Computed values

Compound; Symmetry; System; Theory; Remark; Result
tetragonal silver(II) oxide (AgO); P4_2/mmc; (101) slab, 8.3 Å thick film; GGA-PBE; -; density of electronic states g(E) within roughly 0.2 eV on either side of the Fermi level 0.574 states/eV per atom
fcc palladium; -; (111) slab, 9.1 Å thick film; GGA-PBE; -; density of electronic states g(E) within roughly 0.2 eV on either side of the Fermi level 2.344 states/eV per atom
hexagonal ThRh2; P6_3/mmc; (10-10) slab, 16.2 Å thick film; r²SCAN; -; density of electronic states g(E) within roughly 0.2 eV on either side of the Fermi level 0.545 states/eV per atom
hexagonal ordered Hf0.5Zr0.5N; P-6m2; -; RPBE; -; density of electronic states g(E) within roughly 0.2 eV on either side of the Fermi level 0.272 states/eV per atom
tetragonal MoOS; P4/nmm; 2D slab, 1 layer thick; PBE+D3(BJ); -; density of electronic states g(E) within roughly 0.2 eV on either side of the Fermi level 0.514 states/eV per atom
trigonal Cu2AsBr; P3m1; -; GGA-PBEsol; -; "density of electronic states g(E) within roughly 0.2 eV on either side of the Fermi level 0.323 states/eV per atom; Fermi-surface average of vF 5.423 10⁵ m/s"
monoclinic ordered Hf0.5Ti0.5SSe; P2/m; -; GGA-PBEsol; doubtful; density of electronic states g(E) within roughly 0.2 eV on either side of the Fermi level 0.148 states/eV per atom
rhombohedral dibarium nitride (Ba2N); R-3m; (11-20) slab, 7.9 Å thick film; GGA-PBEsol; -; density of electronic states g(E) within roughly 0.2 eV on either side of the Fermi level 0.418 states/eV per atom
CoNiGeSi; -; (001) thin film, approximately 9 Å thick, indexed in the unit cell of the ordered structure; GGA-PBEsol; -; density of electronic states g(E) within roughly 0.2 eV on either side of the Fermi level 0.459 states/eV per atom
trigonal CoCuAl3; P3m1; (11-20) slab, 8.1 Å thick film; optB86b-vdW; -; density of electronic states g(E) within roughly 0.2 eV on either side of the Fermi level 0.473 states/eV per atom
delafossite PtCoO2; -; (11-20) slab, 5.7 Å thick film; r2SCAN+rVV10; -; density of electronic states g(E) within roughly 0.2 eV on either side of the Fermi level 0.390 states/eV per atom
rhombohedral NiAl6; R-3m; (11-20) slab, 4.2 Å thick film; r²SCAN; doubtful; density of electronic states g(E) within roughly 0.2 eV on either side of the Fermi level 0.589 states/eV per atom